formula & symmetry & case & functional & remark & result \\
\hline
GaAs (space group F-43m) doped with 3.4×10²⁰ cm⁻³ Hf occupying 1.56% of the Ga sublattice & - & regularly spaced neutral dopants, constrained to the pristine r2SCAN cell, no SO coupling & LAK on r2SCAN geometries & the same calculation in HSE06 missed its lab check & theoretical doping-induced change in the separation of the host-like conduction and valence band edges 0.066 eV \\
H-Si(110) surface with each top Si atom singly terminated & - & etch step (*Si)(*SiH)2Si• + HBr(g) → (*Si)(*SiH)2SiBr + H(g) (the dangling bond taking Br from HBr), cell area 1.25 nm² & RPBE//r2SCAN+rVV10 & r2SCAN+rVV10 missed its lab check on barriers; a lower path may exist; no saddle was found; semilocal DFT tends to lower or remove radicals' barriers & energy barrier from the adsorbed reactants to the transition state 0.71 eV \\
bare, unpassivated (-111) surface of the monoclinic polymorph of ZrO2 & - & Cl atom (bonded to Ti) of intact adsorbed TiCl4, areal coverage of 0.75 per square nanometer & PBEsol ΔSCF on r2SCAN+rVV10 geometries & its lab check passed, but had no case like this & Cl 2p3/2 core ionization energy (relative to the vacuum level of the surface with no adsorbate, calibrated using one experimental peak) 204.17 eV \\
m-HfO2(-111) surface without adsorbates & - & band of the antisymmetric Hf-O stretch of O bonded to two Hf (one mode per cell) at the reacting site after the step HfCl3* → HfCl2* + Cl* (earlier: HfCl4 dissociates at its bond to Cl), 1.3 nm² surface cell & rev-vdW-DF2 & such values missed their lab check in r2SCAN+rVV10; the product may have lower forms & ν̃_harm 746 1/cm \\
corundum (aluminium oxide) & - & Hf-for-Al substitution neighboring the H interstitial, charge -1, spin 1/2, about C1 symmetry, nucleus: H with 1 Al at 1.69 Å and 1 Hf at 1.76 Å, part of the defect, 1.76 Å from the atom with the most spin & DD-PBE0 on HSE06 geometries & - & ¹H Fermi contact coupling -21.4 MHz; axial component b of the ¹H hyperfine tensor (with A∥ = a + 2b) 7.00 MHz; Voronoi spin population of the atom 0.067 electrons \\
Pca2_1 Hf0.5Zr0.5O2 (101) slab in vacuum (8 cation layers) & - & 1 O²⁻ per 74 Å² in excess on the positive surface with an equal deficit on the negative surface, 1×2 cell, Hf and Zr occupying alternate planes, polar along c & r2SCAN+rVV10 & not checked against measurements & effective coordination number (ECoN) of cation layer 7 from the positive polar face 6.2; effective coordination number (ECoN) of cation layer 8 from the positive polar face 5.0 \\
antiparallel bilayer of H-WTe2 on HfS2 in AbC BaB stacking & - & stacking notation starts at the bottom, capitals mark anions, common in-plane lattice imposed on the layers & rev-vdW-DF2 & not checked against measurements; rough, as the gap is nearly or fully closed; sensitive to the choice of valence shells & energy relative to AbC AcA stacking 32.27 meV per unit cell; vdW gap d_vdW (atomic plane to atomic plane) 3.315 Å \\
wurtzite aluminium nitride & P63mc & Li-for-Al substitution neighboring an Y-for-Al substitution, in the q = -2 charge state & DFT-r2SCAN & - & Bader charge of one N atom 1.4 Å from the defect center -2.19 e; Bader charge of one N atom 2.0 Å from the defect center -2.35 e; average Bader charge of 4 Al atoms 2.8 Å from the defect center 2.39 e; average Bader charge of 2 N atoms 2.8 Å from the defect center -2.29 e; average Bader charge of 2 N atoms 3.0 Å from the defect center -2.35 e; Bader charge of one N atom 3.6 Å from the defect center -2.31 e \\
wurtzite Zn0.67Mg0.33O with Al on 8.33% of the cation sites and compensating vacancies on 4.17% of the cation sites & - & stress-free, one quasi-random Zn26Mg16Al4O48 cell, uniform polarization reversal through the layered hexagonal structure & DFT-r2SCAN & - & Ps = ΔP/2 along the c axis 75.4 μC/cm2 \\
Si on B's site beside an adatom of H in free-standing monolayer h-BN & - & - & rev-vdW-DF2 & the conduction band edge is a weakly bound state; such values missed their lab check & donor ionization energy (0/+1) 6.21 eV \\
diffusive transport of hafnium along the Cu(111)/TiN(111) coincidence interface (TiN terminated by Ti) & - & 4:3 heterointerface supercell, azimuthal angle 30°, misfit strain of -2.4% and -2.4% accommodated in TiN & DFT-r2SCAN & this method missed its lab check; an idealized interface; may depend on the cell's width & Em of the Hf interstitial/interstitialcy along [-101] 1.97 eV; Em of the Hf interstitial/interstitialcy along [1-21] 1.97 eV \\
decomposition of surface-bound HCN to surface-bound CH and N on Ir(111) already carrying 3.9 N adatoms per nm² & - & supercell area of 1.03 nm² & optB88-vdW//rev-vdW-DF2 & not checked against measurements & energy change of the surface reaction, each species adsorbed on its own -0.14 eV \\
bare NiSi(010), in the setting Pnma, whose b is the shortest axis & - & intact adsorbed AlMeCl2, coverage 0.89 per nm² & r2SCAN on r2SCAN+rVV10 geometries & the thin slab distorts; the surface is metastable, as it has a lower form; at best metastable, as a reacted form is lower & surface work function in the presence of the adsorbate 4.71 eV \\
amorphous HfO2 on amorphous InGaZnO4 & - & added F atom (bonded to 1 In at 2.11 Å, 1 Zn at 2.13 Å and 1 Hf at 2.72 Å; 0.9 Å into the amorphous InGaZnO4 from the interface) at an O vacancy with added F (charge +1; 0.9 Å into the amorphous InGaZnO4 from the interface) in a stack & DFT-HSE06 & one small model of the interface; includes a wider rearrangement of the stack & IAO atomic charge of fluorine in the electronic ground state -0.62 e \\
zinc-blende aluminium arsenide & - & Be-for-Al substitution neighboring the H interstitial, charge 0, atom: Be with 3 As at 2.23 Å, part of the defect & DFT-r2SCAN & - & ground-state Bader charge of Be 1.54 e \\
clean (100) surface of tungsten & - & one impact of a neutral 15 eV He atom, 0 K slab, normal-incidence trajectory whose line lies 1.86 Å and 1.91 Å from two W atoms at the top & r2SCAN molecular dynamics & one trajectory, not a mean & He projectile depth at deepest penetration (from the topmost host atom, positive downward) 3.28 Å; smallest projectile–W internuclear distance during the collision 1.17 Å; maximum W recoil energy in the slab 1.27 eV \\
α-cristobalite SiO2(101) with 4.9 single silanols per nm² & - & band of the O-H stretch of weakly hydrogen-bonded OH bonded to Si (the lower in wavenumber of 2 such; one mode per cell) at the reacting site before the step O-H* + Ir(EtCp)(cod) → O-Ir(cod)* + EtCpH (cod = 1,5-cyclooctadiene), 1.6 nm² cell & DFT-PBEsol & such values missed their lab check in r2SCAN+rVV10 & ν̃_harm 3493 1/cm \\
Al2SbAs & P-4m2 & interstitial Cr, an ordered alloy & r2SCAN+rVV10 with HSE06 band edges & a lower state may be missing; a further charge may be stable & maximum stable charge state, q_max 2 e; lowest stable defect charge state 0.00 e \\
AlAs (space group F-43m) doped with 6.8×10²⁰ cm⁻³ S occupying 3.12% of the As sublattice & - & regularly spaced neutral dopants, constrained to the pristine r2SCAN cell, no SO coupling & TASK on r2SCAN geometries & not checked against measurements & EF relative to the CB edge 0.347 eV \\
non-crystalline In-Ga oxide of metal composition In:Ga = 3:1 & - & In atom (bonded to 5 O at 2.06 to 2.20 Å), non-defective cell, melt-quench realization 7 & LAK on r2SCAN geometries & such values missed their lab check, which had only other elements; a learned potential made the glass & nuclear quadrupole interaction constant C_Q(¹¹⁵In) -158 MHz \\
CpRu(CO)2Et* → CpRu(CO)2(C2H4)* + H* on Ru(10-15) with 4.1 C2H5 per nm² preadsorbed & - & supercell area of 1.69 nm² & RPBE//rev-vdW-DF2 & any barrier to entering the layer is left out & transition-state energy referenced to the vapour-phase reactant 2.28 eV \\
adsorbed C2H2 on Al-terminated Ni2Al3(10-11) & - & - & r2SCAN+rVV10//rev-vdW-DF2 & the same calculation in rev-vdW-DF2 missed its lab check on binding energies & free energy of adsorption with harmonic vibrational contributions at 200 °C and 10 Pa -1.85 eV; free energy of adsorption with harmonic vibrational contributions at 300 °C and 10 Pa -1.59 eV; free energy of adsorption with harmonic vibrational contributions at 400 °C and 10 Pa -1.33 eV \\
pyridine adsorbed on Pt(111), with a quarter layer of O in fcc hollows (2×2) & - & intact molecule, surface coverage 0.94 nm^-2 & r2SCAN+rVV10 & at best metastable, as a reacted form is lower in r2SCAN+rVV10 & surface deformation energy 0.19 eV; adsorbate distortion energy 0.03 eV; adsorbate-surface interaction energy E_int at the adsorbed geometry -1.67 eV; ΔEc,nl on adsorption (nonlocal dispersion term) -0.45 eV \\
non-crystalline In-Ga oxide of metal composition In:Ga = 1:1 & - & O atom (bonded to 1 In and 3 Ga; 3.67 Å from the defect) at interstitial H (charge -1; as a hydroxyl; nearest metals Ga at 2.5 Å, In at 2.5 Å, In at 2.7 Å, In at 2.7 Å and In at 2.8 Å) & LAK on r2SCAN geometries & such values missed their lab check; a learned potential made the glass; it may ionize in a larger cell; metals trap two of the electrons, and in HSE06 such forms are almost never as stable as charge +1; includes a lasting rearrangement of the glass & ¹⁷O quadrupole coupling C_Q (eQV_zz/h) 3.58 MHz \\
the reaction Ti(C6H6)2* → Ti(C6H6)* + C6H6* on Si/Ti-terminated Ti5Si3(0001) & - & - & harmonic transition-state theory on optB88-vdW//rev-vdW-DF2 & the same calculation in rev-vdW-DF2 missed its lab check on barriers; the program warned about an electronic state & log10 of the reverse rate coefficient in s⁻¹ per surface site at 300 °C, for unit coverages of the reacting species -6.0 \\
perovskite-type SrHfO3 co-doped on the Sr sublattice with 1 La and 1 Li per 8 formula units & - & min-energy config. found, stress = 0, SG Pm, axes apc ≤ bpc ≤ cpc & DFT (LDA) & the same calculation in r2SCAN+rVV10 missed its lab check & soft-mode frequency along the a axis 91 1/cm; soft-mode wavenumber along b 185 1/cm; soft TO mode frequency for E ∥ c 238 1/cm; proportion of the ionic dielectric response along a arising from the soft phonon 0.23; ratio of the soft-mode dielectric strength to the ionic permittivity along b 0.19; proportion of the ionic dielectric response along c arising from the soft phonon 0.11 \\
monolayer α-In2Se3-type AlGaSe3 whose planes run Se, Al, Se, Ga, Se from the bottom & - & vs. polar structure (tetrahedral metal below), AbCaB phase with octahedral metals and centred middle anion, lattice fixed to that of the polar structure & r2SCAN+rVV10 & not checked against measurements & total-energy difference E − E(polar) 224.32 meV per 5-atom cell \\
bare CoSi2(111) slab whose topmost trilayer is Si–Co–Si & - & surface Co atom (bonded to 7 Si, and to P of the adsorbate; 0.2 Å below the adsorbate-free surface's top heavy atom) beside intact adsorbed PCl3, areal coverage of 0.91 per square nanometer & r2SCAN ΔSCF on r2SCAN+rVV10 geometries & its lab check passed, but had no case like this; its calibration, in a metal, may not carry over; at best metastable, as a reacted form is lower & BE(Co 2p3/2) relative to the Fermi edge with single-line experimental calibration 778.74 eV \\
O-vacancy defect close to the Al2O3 (amorphous)/SnO(001) heterointerface & - & layer: amorphous Al2O3, distance from interface 2: 3.8 Å, bonded atoms: 3 Al & HISS & one site in one model; a nearby site is lower; a lower state of another sort isn't counted; not converged with the cell's size; a lower structure may be missing; the same calculation in HSE06 missed its lab check & effective electron correlation energy, U_eff, of the defect in charge state +1 0.77 eV \\
the gas-phase dissociative ionization e⁻ + PCl2(hmds) → PCl(hmds)⁺ + Cl + 2 e⁻ & - & hmds: bis(trimethylsilyl)amido & PBE0-D3(BJ)//ωB97X-D3(BJ) & not checked against measurements & minimum energy thermochemically required for the reaction at 0 K 9.81 eV \\
gaseous SeH(NHtBu) & - & name: (tert-butylamido)hydridoselenium & binary-encounter-Bethe (BEB) theory on Hartree-Fock orbitals with an ωB97M-V threshold & not checked against measurements & total electron-impact ionization cross section at 70 eV 17.0 Å²; total electron-impact ionization cross section at 100 eV 16.5 Å²; total electron-impact ionization cross section at 200 eV 12.9 Å²; total electron-impact ionization cross section at 500 eV 7.48 Å²; total electron-impact ionization cross section at 1000 eV 4.51 Å² \\
tetragonal vanadium trialuminide(110) & I4/mmm & D0₂₂, asymmetric 15.9 Å slab, relaxed in (1×1), interplanar gap at the cut 1.32 Å, Al and mixed V–Al faces, on the Al face the V 1.26 Å beneath the outermost atom & DFT-r2SCAN & r2SCAN probably overstates the clean faces' magnetism & outward displacement from the ideal bulk position 0.01 Å; in-plane displacement from the bulk position 0.00 Å; q_Bader 0.17 e; minimum V-Al distance 2.65 Å; site-resolved magnetic moment 0.02 μ_B \\